DFT results

half-Heusler TaRuSb by HSE06 + spin-orbit coupling => undoped Seebeck coefficient with scattering by density of states (600 K) -920 μV/K, undoped Seebeck coefficient with scattering by density of states (900 K) -634 μV/K
SrIn3 intermetallic [P6_3/mmc, no. 194], Sr 3d5/2 photoelectron line by HSE06 => binding energy from the Fermi level 132.16 eV